DFT results

[HSE06 on r²SCAN geometries] amorphous Ga-Zn-O with Ga:Zn = 5:1, O atom (neighbours Ga at 1.88 Å (which has 4 O), Zn at 2.08 Å (4 O), Ga at 2.10 Å (4 O), Ga at 2.15 Å (6 O); 2.76 Å from the defect) at an O vacancy (charge +1; the missing O was bonded to 3 Ga and 1 Zn; nearest metals Ga at 1.6 Å, Ga at 1.9 Å, Zn at 2.6 Å, Ga at 2.8 Å and Ga at 3.6 Å) (remark: a learned potential made the glass; this form is never the stable one in HSE06): s contribution to the local spin moment in the PAW sphere = 0.004 electrons, p-orbital spin population in the atom's PAW sphere = 0.046 electrons
[RPBE//r²SCAN+rVV10] fluorinated α-Al₂O₃(0001), θ(F) = 15.3 nm⁻², reaction Al(OCH3)2* + F* + CH3OH(g) → Al(OCH3)3* + HF(g) at a top Al atom (originally bonded to 3 O and 3 F), 1.37 nm² slab cell (remark: not checked against measurements; a state may be metastable): reaction energy of ligand uptake = 0.98 eV
[transition-state theory on r²SCAN+rVV10] bare W(110), reaction [C2H3O2]* + Mo(C6H6)2 → [C2H3O2]Mo(C6H6)* + C6H6 at a full inhibitor layer of acetic acid (bound by AcOH → C2H3O2* + ½ H2; 7.4 per nm²), 1.48 nm² cell, gas at 10 Pa (remark: not checked against measurements; a lower path may exist; a structure isn't fully relaxed; from a constrained structure, not a true saddle; with estimated vibrations): log10(r_net / s⁻¹) per site at 150 °C, competing reactions neglected = -23.5, log10(r_net / s⁻¹) per site at 250 °C, competing reactions neglected = -19.2, log10(r_net / s⁻¹) per site at 350 °C, competing reactions neglected = -16.1
[LDA] Mg-doped polar orthorhombic HfO₂ (Pca2₁) with Mg on 3.12% of cation sites and charge-compensating vacancies on 1.56% of O sites, σ = 0, single SQS configuration, Hf₃₁MgO₆₃ (remark: not checked against measurements): VRH bulk modulus = 231 GPa, shear modulus (Voigt–Reuss–Hill average) = 113 GPa
[HSE06] alpha-quartz SiO₂, technetium atom occupying a silicon lattice site, charge +2, spin 1/2, about C2 symmetry, nucleus: Tc with 4 O at 1.74 to 1.75 Å, part of the defect and with the most spin (remark: not checked against measurements; the sign means little, as η is near 1): quadrupole coupling eQVzz/h of ⁹⁹Tc = 14.9 MHz, η = 0.93
[B3LYP-D4/C-PCM] the second intermediate in the aqueous cleavage of the Si-N bond of Si(NH2)2-NH in the ring Si(NH2)2NH(SiH2NH) (a cluster model of silicon nitride) by water (helped by H3PO4), 3 further explicit waters, etchant at 1 mol/L, associative path; at this point: adduct: interatomic distance r(Si-N) for the bond to the departing group = 2.077 angstrom, d(Si–O) of the new bond = 1.659 angstrom, angle of the new bond relative to the bond to the leaving group = 94 degrees
[r²SCAN+rVV10] SiMe2Cl2 adsorbed on bare NiSi(010), in the setting Pnma, whose b is the shortest axis, undissociated, 0.89 molecules/nm² (remark: not checked against measurements; the thin slab distorts; the surface is metastable, as it has a lower form; at best metastable, as a reacted form is lower in r2SCAN+rVV10): adsorption energy (negative if bound) = -0.70 eV
[RPBE on r²SCAN geometries] substitutional Cu on the W site in amorphous Ta₄₀W₃₅Si₂₅, averaged over sites (remark: not checked against measurements; a learned potential made the glass; only 2 sites gave a value): substitution energy with bulk Cu and bulk W as reference states = 0.19 eV
[HSE06] ZrO2 in P42/nmc, interstitial Fe (remark: a lower state may be missing; a further charge may be stable; this method missed its lab check): most positive thermodynamically stable charge state = 6 e, lower limit of the stable charge states = 0.00 e
[LAK on r²SCAN geometries] Cd-substituted InAs (F-43m, 3.7% Cd occupancy on the In site, 6.6×10²⁰ cm⁻³), periodically arranged neutral impurities, cell dimensions from r2SCAN+rVV10 for the undoped crystal, no spin-orbit interaction (remark: not checked against measurements): Fermi energy measured down from the top of the valence band in the dopant-free host with as many holes and a uniform neutralizing background = 0.195 eV
[PBEsol (partly with r²SCAN force constants) + T-matrix and Boltzmann transport] cubic BP, germanium atom occupying a boron lattice site, defects of charge +1 at 1 × 10²⁰ cm⁻³, no scattering by free electrons or holes (remark: the same calculation in r2SCAN missed its lab check on dopants that give free carriers; from a small supercell, whose images affect the defect strongly): average phonon-defect scattering rate at 1.5 THz due to force-constant changes only = 0.013 ns⁻¹, average phonon-defect scattering rate at 2 THz due to force-constant changes only = 0.043 ns⁻¹, average phonon-defect scattering rate at 3 THz due to force-constant changes only = 0.25 ns⁻¹, average phonon-defect scattering rate at 4 THz due to force-constant changes only = 0.97 ns⁻¹, average phonon-defect scattering rate at 6 THz due to force-constant changes only = 16 ns⁻¹, average phonon-defect scattering rate at 8 THz due to force-constant changes only = 73 ns⁻¹
[PBEsol] Pt2Al3 in P-3m1, antisite disorder, long-range order parameter 0.75, where 1 is ordered and 0 random: N(EF) = 0.24 states/(eV atom), energy per atom relative to the perfect crystal = 0.196 eV atom⁻¹
[RPBE//rev-vdW-DF2] dissociation of adsorbed HCO into adsorbed CH and O on Mo(111): activation energy from the adsorbed reactant = 0.59 eV
[r2SCAN] oxygen interstitial (O_i) in amorphous In-Ga oxide with In:Ga = 1:5, charge 0, as a peroxide ion, with O bonded to Ga at 1.99 Å, Ga at 2.07 Å, and O bonded to Ga at 1.88 Å, Ga at 2.34 Å (remark: a learned potential made the glass): O–O bond length = 1.502 angstrom, highest defect-mode frequency in the harmonic, fixed-host approximation = 875 1/cm, mean q_Bader of that O = -0.73 e
[r²SCAN+rVV10] a free-standing (100) film of 6 cation layers cut from antipolar orthorhombic (Pbca) HfO2, indexed on a 10.0 × 5.2 × 5.0 Å cell, with 1 HF taken up on each face per 26 Å² cell (remark: not checked against measurements): average Bader charge on the cations of cation plane 1, counting inwards from the surface (mean of the two sides) = 2.64 e, average Bader charge on the cations of cation plane 2, counting inwards from the surface (mean of the two sides) = 2.65 e, average Bader charge on the cations of cation plane 3, counting inwards from the surface (mean of the two sides) = 2.66 e
[B3LYP-D4/C-PCM with no outer waters] aqueous [VO(C2HO4)(OH)(H2O)2]⁺, distorted octahedral, singlet, ligand bound by 2 carboxyl O, protonated at carboxyl O; ligand, in any protonation state: oxalate: max. harmonic vib. freq. = 3829 1/cm
[r2SCAN] Ni2 Si1 in Pnma, No. 62, germanium atom occupying a nickel lattice site, 4c nickel site, first neighbor a silicon atom 2.32 Å away (remark: not checked against measurements): defect formation energy relative to the lowest-energy Ge site at the Ni-rich limit where a native defect becomes spontaneous = 3.43 eV, defect formation energy relative to the lowest-energy Ge site at the Si-rich limit where a native defect becomes spontaneous = 0.08 eV, ΔEf relative to the most stable Ge site (midpoint chemical potentials) = 1.76 eV
[RPBE//rev-vdW-DF2] reaction Rh(Me-amd)* + H* → Rh* + HMe-amd* on Si-terminated MnP-type RhSi(011) (axes b < a < c), HMe-amd: N,N'-dimethylacetamidine, Me-amd: N,N'-dimethylacetamidinate (remark: the saddle is only one stage's, and another may be higher; DFT didn't follow the whole path): activation barrier with respect to the separately adsorbed reactants = 0.86 eV
[RPBE on r²SCAN+rVV10 geometries] one indium atom on an unsupported 1T-PtS₂ monolayer with two sulfur vacancies, one on each side, at the closest possible distance (remark: not checked against measurements; the empty opening is metastable): out-of-plane migration barrier through the layer from the landing site = 1.91 eV
[transition-state theory on r²SCAN+rVV10] organosilicate glass (SiCOH) with one methyl group to each Si (modelled as Si22C22O33H66), reaction Si-CH3 + H2O → Si-OH + CH4 of one molecule with one Si-CH3 bond, at one 1.84 Å bond picked as typical, with the attacked Si bonded to 3 O and 1 C, and the leaving C to 3 H and 1 Si at angles of 111°, 111° and 111° to the bond (remark: not checked against measurements; the glass is a bond-switching model; no tunnelling or back reaction): decadic logarithm of the kinetic prefactor in s⁻¹ with the zero-point vibrational term at 900 °C = 12.2
[rev-vdW-DF2//r²SCAN+rVV10] initially bare Ru(0001), after adsorbing 15.9 S per nm², reaction 1/2 S2(g) → S(surface), 0.76 nm² cell (remark: r2SCAN+rVV10 missed its lab check; a rebuilt layer, which a real surface needn't reach): mean ΔE_rxn from zero up to this coverage = -1.95 eV, interval-averaged reaction energy (coverage from 11.9/nm² to the current coverage) = -0.85 eV
[r²SCAN-D4//ωB97X-D3(BJ)] gaseous AlMe(nBu), name: butyl(methyl)aluminium: adiabatic ionization potential = 5.71 eV
[PBEsol] monoclinic (P21/c) ZrO2 with La on 12.5% of the cation sites, Ge on 6.25% of the cation sites and compensating vacancies on 3.12% of the O sites, stress-free, one quasi-random Zr26La4Ge2O62 cell (remark: not checked against measurements): one third of the trace of the optical dielectric tensor = 5.16
[rev-vdW-DF2] Rh(C2H4)2Cp adsorbed on Rh(211) (remark: some starts fell apart, so it may be short-lived): vibrational zero-point energy change accompanying adsorption = -0.1 eV, net charge of the adsorbed species by Bader analysis = -0.12 e, work function shift on adsorption at 1 adsorbate per 1.78 nm² = -0.69 eV, highest harmonic vibrational frequency of the adsorbate = 3111 1/cm
[rev-vdW-DF2//r²SCAN+rVV10] SiCl₄ on clean amorphous InGaZnO₄, undissociated, 0.86 molecules/nm² (remark: not checked against measurements; one small patch, and a learned potential made the glass; at best metastable, as a reacted form is lower in r2SCAN+rVV10): adsorption energy (negative if bound) = -1.00 eV
[r2SCAN] ordered Hf₀.₅Zr₀.₅O₂ in Cmmm, No. 65, tungsten atom occupying a hafnium lattice site (remark: this charge state isn't settled): QTAIM charge of the W atom with the defect in the -2 charge state = 1.96 e
[r²SCAN+rVV10] clean InAs(110), reaction Al(CH3)3(g) → Al(CH3)2* + CH3* (dissociative adsorption; Al(CH3)2 goes to the As atom and CH3 to the In atom) at two bonded surface atoms (bare In and bare As), 1.57 nm² cell: Al-As bond length of the newly formed bond in the product = 2.41 angstrom, C-In bond length of the newly formed bond in the product = 2.17 angstrom
[transition-state theory on ωB97M-V//r²SCAN+rVV10] amorphous Si₃N₄ with 4.3×10¹⁴ cm⁻² NH₂ and 4.3×10¹⁴ cm⁻² NH, reaction Mo(CO)6 → Mo(CO)5* + CO, at a gas pressure of 10 Pa, in a 1.16 nm² simulation cell (remark: r2SCAN+rVV10 missed its lab check on sticking probabilities; its edge-sharing tetrahedra may be unusually reactive; one patch of a glass that a learned potential made; the slab has a lower form): Arrhenius activation energy at 250 °C, relative to the adsorbed state = 1.16 eV, log k (base 10, k in s⁻¹) for the surface reaction from the adsorbed state at 250 °C = 1.5, log10(k_rev/s⁻¹) at 250 °C = 1.7, log10 of the reactive uptake coefficient at 250 °C = -10.6
[ωB97M-V//ωB97X-D3(BJ)] gaseous RuBr2(CO), name: dibromo(carbonyl)ruthenium: proportion of Ru 4d character in the extra electron's orbital in the optimised anion structure = 81 %, proportion of Ru 5s character in the extra electron's orbital in the optimised anion structure = 14 %, root-mean-square radius of the excess electron's orbital at the optimized anion geometry = 1.3 angstrom
[r²SCAN+rVV10] N₂H₄ adsorption on Ge(100)-2×1 with a single H on each atom of every dimer, undissociated, 0.78 molecules/nm²: deformation energy of the substrate = 0.01 eV, E_def(adsorbate) = -0.01 eV, ΔE_int of the deformed adsorbate and slab = -0.33 eV, Ec^nl contribution to E_ads = -0.17 eV, change in vibrational zero-point energy (ZPE) due to adsorption = 0.03 eV, highest harmonic wavenumber of the adsorbate = 3530 1/cm
[HSE06 on r²SCAN geometries] a-InGaZnO (In:Ga:Zn = 4:1:1), H atom (of a hydroxyl; nearest O at 1.014 and 1.56 Å; its O has In at 2.10 Å (which has 5 O), In at 2.13 Å (5 O)) at interstitial H (charge -1; as a hydroxyl; nearest metals In at 2.4 Å, In at 2.4 Å, In at 2.5 Å, In at 2.9 Å and Ga at 3.0 Å) (remark: such values missed their lab check, which had only other elements; a learned potential made the glass; metals trap two of the electrons, and in HSE06 such forms are almost never as stable as charge +1; includes a lasting rearrangement of the glass): NQCC C_Q for ²H = 0.156 MHz, quadrupole asymmetry parameter η = 0.11
[r2SCAN] amorphous In-Ga-Zn oxide (In:Ga:Zn = 4:2:3), O atom (neighbours Ga at 1.82 Å (which has 4 O), Zn at 2.06 Å (4 O), Zn at 2.06 Å (4 O), In at 2.33 Å (5 O); 3.4 Å from the defect) at an O vacancy holding one H (charge +1; as H on metal; the missing O was bonded to 3 In; nearest metals In at 2.0 Å, In at 2.5 Å, Zn at 2.8 Å, In at 2.9 Å and In at 3.3 Å) (remark: such values missed their lab check; a learned potential made the glass): oxygen-17 quadrupolar coupling C_Q = -2.91 MHz, quadrupole asymmetry parameter η = 0.77